DFT results

| Formula | Symmetry | Method | Result |
|---|---|---|---|
| K2SO4 | Pnma | LAK | second-order elastic constant C33 73.9 GPa; second-order elastic constant C44 17.4 GPa; second-order elastic constant C66 24.6 GPa |
| RbCaF₃ (rubidium calcium fluoride) | Pm-3m | BLYP | E_f -3.59 eV/atom |